DFT results

| compound | symmetry | functional | refractive index at 589 nm (at 7° from c) | refractive index at 589 nm (along b) | refractive index at 589 nm (nearly perpendicular to the bc plane) |
|---|---|---|---|---|---|
| Mn2RhI6 | C2/m | r2SCAN+U+rVV10 shifted to the HSE06 gap | 2.58 | 2.71 | 2.81 |